We ran HSE06 on LaPdSb (P63/mmc, hexagonal) and found that its calculated band gap is 0.0 eV.